Simulation summary

formula & system & method & remark & mean initial-state O 1s core-level shift (CLS) in binding energy vs. the same atoms without the defect [eV] \\
\hline
amorphous InGaZnO4 of low density (5.24 g/cm³) & 10 O atoms (those within 4 Å of the defect) at an O vacancy (charge +2; the missing O was bonded to 2 Ga and 2 Zn; nearest metals Zn at 1.8 Å, Zn at 2.5 Å, Ga at 2.5 Å, Ga at 2.6 Å and Zn at 3.5 Å) & DFT (r2SCAN) & not checked against measurements; a learned potential made the glass; includes a lasting rearrangement of the glass; without the cell's charged background, about 0.2 eV higher per unit of positive charge & 0.06 \\